r2SCAN run on RbCaP3O9 (space group P-6c2) finished: rubidium electric field gradient (Vzz) = 4.04 ×10²¹ V/m², rubidium electric field gradient (EFG) asymmetry parameter = 0.00, absolute value of eQV_zz/h at the rubidium nucleus = 13.0 MHz, highest nuclear quadrupole resonance frequency of rubidium = 6.52 MHz, calcium electric field gradient (Vzz) = -0.85 ×10²¹ V/m², calcium electric field gradient (EFG) asymmetry parameter = 0.00
r²SCAN shifted to the HSE06 gap run on OsHgBaO6 (space group C2) finished: principal index of refraction at λ = 589 nm with vibration direction 21° from c = 2.33, real part of the refractive index at 589 nm with the electric field 19° off the a axis = 2.72, refractive index at 589 nm for light polarized along b = 2.74